{"compound": "AlGaMgS₄", "space_group": "R3m", "method": "r2SCAN", "ΔH_f [eV/atom]": -1.1}
{"compound": "MgPb₄S₃Se₂", "space_group": "Cm", "method": "LDA", "remark": "doubtful: it includes the strain energy of another functional's geometry", "ΔH_f [eV/atom]": -0.7}
{"compound": "FeSi₂", "space_group": "P6/mmm", "method": "PET-OMat-S (machine-learned potential)", "ΔH_f [eV/atom]": 0.3, "measured": "FeSi2 (Cmce): formation enthalpy = -18.6 kcal/mol, or -0.269 eV/atom (298 K)"}
{"compound": "ScYN₂", "space_group": "P4/mmm", "method": "LDA", "ΔH_f [eV/atom]": -2.4}